DFT results

[PBE+D3(BJ)] AlB2P2Sb [P3m1], (11-20)-oriented surface, 7.2 Å thick layer (remark: doubtful: it includes the strain energy of another functional's geometry): E_surf = 1.07 J m⁻²
[r2SCAN meta-GGA] SnPbCs2Br4Cl2 [I4/mmm] (remark: doubtful: the cell and its end members may not have kept one structure): ΔH_mix relative to Cs2PbSnBr6 (Fm-3m) and Cs2PbSnCl6 (Fm-3m) = 1.410 meV atom⁻¹
[GGA-PBE] PbSrGeO4 [P212121], N(O) (site 1 of 4), 1-in-16 replacement: unit cell dimension a = 6.073 Å, lattice constant b = 7.400 Å, length of lattice vector c = 10.15 Å, mean dopant–nearest-neighbour distance = 1.862 Å, ΔV_atom/V_atom = 0.266 %
[GGA-PBE] ordered Ta0.5Nb0.5N [P-6m2], neutral V(Nb), cell size N_atoms = 36: D(E) averaged from about 0.4 eV below to about 0.4 eV above EF = 0.221 states/eV per atom
[GGA-PBE] ZrTi2N3 (zirconium titanium nitride) [Immm] (remark: without LO-TO splitting): highest-frequency Γ mode without LO–TO splitting = 559 cm^-1
[r2SCAN meta-GGA] ordered In0.8Al0.2Sb [Cm]: unit cell dimension a = 7.922 Å, lattice constant b = 4.595 Å, length of lattice vector c = 18.86 Å, density ρ = 5.349 g/cm³, mean nearest-neighbor separation = 2.782 Å, mean bond length at the In site for 4-fold coordination = 2.823 Å
[GGA-PBE] LiAg3 [P63/mmc], Cu substituting for Li, 16.7% Cu (remark: doubtful): D(E) averaged from about 0.4 eV below to about 0.4 eV above EF = 0.255 states/eV per atom
[GGA-PBEsol] NiCoGeSi [P21], (001)-oriented surface, 9.0 Å thick layer: calculated bandgap = 0.00 eV
[GGA-PBEsol] delta′-Ti2N, (001)-oriented surface, 6.6 Å thick layer: D(E) averaged from about 0.2 eV below to about 0.2 eV above EF = 0.699 states/eV per atom
[PET-OMat-S (machine-learned potential)] WRuSi (tungsten ruthenium silicide) [P-62m]: ΔHf = -0.24 eV per atom
[r2SCAN meta-GGA] InGaAl4As6 (indium gallium aluminum arsenide) [P2], neutral Ga(i), cell size N_atoms = 24: max. displacement of host atoms = 2.349 Å
[optB88-vdW] W: D(E) averaged from about 0.4 eV below to about 0.4 eV above EF = 0.506 states/eV per atom
[PET-OMat-S+D3(BJ) (machine-learned potential)] Ga3In3Se2Te4 [Cm]: Hill shear modulus = 13.00 GPa, Hill-averaged Young's modulus = 32.67 GPa, Voigt-Reuss-Hill Poisson ratio ν_VRH = 0.256
[PET-OMat-S (machine-learned potential)] MgCd2ZnO4 (magnesium cadmium zinc oxide) [P3m1], Ga(Cd) (site 1 of 2), 1-in-8 replacement: substitution energy = -1.80 eV
[HSEsol] AuSe (gold selenide), (010)-oriented film, about 8 Å thick, with copper in place of the outermost gold: calculated bandgap = 0.00 eV
[HSE06 hybrid DFT] HPbOBr [Pnma]: calculated smallest direct gap = 4.178 eV
[HSE06@PBE] HfPtSe4 (hafnium platinum selenide) [C2/m], 2D slab, 2-layer: calculated smallest direct gap = 1.314 eV
[GGA-PBE] Ti3NiSi4 (titanium nickel silicide) [Pmc21], Ta(Ti) (site 3 of 3), Ta doping level: 16.7%: D(E) averaged from about 0.4 eV below to about 0.4 eV above EF = 0.547 states/eV per atom
[GGA-PBEsol] intermetallic RuIr [R-3m]: unit cell dimension a = 2.680 Å, length of lattice vector c = 13.20 Å, density ρ = 17.80 g/cm³, mean nearest-neighbor separation = 2.680 Å, shortest interatomic contact = 2.680 Å
[revPBE] LuNbO4 (lutetium niobium oxide) [I41/amd]: calculated bandgap = 4.12 eV
[GGA-PBE] SrSi2, (11-20) film, about 10 Å thick, with Ca for the outermost Sr (remark: doubtful): D(E) averaged from about 0.2 eV below to about 0.2 eV above EF = 0.271 states/eV per atom
[GGA-PBE] chalcopyrite GaAgS2 [I-42d], Ge(Ga), 1-in-8 replacement: substitution energy = 1.69 eV
[GGA-PBE] ordered W0.25Mo0.75N [P-6m2], neutral V(Mo) (site 2 of 2), 32-atom host supercell, chemical potentials taken from the elemental phases: E_form = -0.33 eV
[PBEsol+U] NaLaTi2O6 (sodium lanthanum titanium oxide) [I-42m], (100)-oriented surface, 8.2 Å thick layer: VBM depth below vacuum = 6.08 eV